Computed values

According to SevenNet-0 (machine-learned potential), CdBe₃S₂Te₂ (#35) has a K_0 of 56 GPa.